First-principles data

According to LDA, MoRuSi [P-6m2] has a ΔHf of -0.4 eV per atom.
At the PET-OMAD-S (machine-learned potential) level, NaLiV2S4 [P-3m1, trigonal] shows a ΔHf of -1.2 eV per atom.
According to r2SCAN, CaPd2Sn2 [I4/mmm, tetragonal] (remark: doubtful: it includes the strain energy of another functional's geometry) has a ΔHf of -0.7 eV per atom.
At the HSE06 level, NaAl2TaO6 [R-3, rhombohedral] shows a ΔHf of -2.8 eV per atom.
According to TPSS, HfTiCSi [R3m] (remark: doubtful: it includes the strain energy of another functional's geometry) has a ΔHf of -0.8 eV per atom.
According to HSE06, VZnCd2Ga3 [C2/m, monoclinic] (remark: doubtful: it includes the strain energy of another functional's geometry) has a ΔHf of 0.0 eV per atom.
At the rVV10 level, MnNb2Se6 [C2/m, monoclinic] (remark: not the ground state) shows a ΔHf of -0.6 eV per atom.
At the vdW-DF3-opt2 level, C2H6Zn [P21/c, monoclinic] shows a ΔHf of 0.0 eV per atom.